formula & system & method & remark & activation barrier from the separately adsorbed reactants [eV] \\
\hline
surface step RhCl(CO)$_2$* + Si* → Rh(CO)$_2$* + SiCl* on the (100) face of rhodium & - & optB88-vdW//rev-vdW-DF2 & the same calculation in rev-vdW-DF2 missed its lab check; a lower path, on which other bonds change too, may exist & 0.76 \\
reaction Ir(MeCp)(cod)* + O* → Ir(cyclo[C(CH2)CHCHCHCH])(cod)* + OH* on Ir(111) precovered with 7.4 O per nm² & 1.61 nm² cell, cod: 1,5-cyclooctadiene & rev-vdW-DF2 & this method missed its lab check on clean surfaces' barriers; includes a transfer of charge that depends on the cell, and is probably overstated; the barrier may be too high, as the path starts above the reactants' lowest state & 1.06 \\